Calculations on tetragonal Ni18Ta8Zr [I4/mmm, tetragonal] with r²SCAN yield a volume per atom of 13 Å3/atom.

Calculations on Fe5Ga3C [P63/mcm] with r²SCAN yield a volume per atom of 12 Å3/atom.

With r²SCAN, we obtain for tetragonal CdMn5Sb3 [P4/nmm, tetragonal] a volume per atom of 20 Å3/atom.

Calculations on hexagonal NaZr4Al3C5Bi2 [P-6m2, hexagonal] with r²SCAN yield a volume per atom of 16 Å3/atom.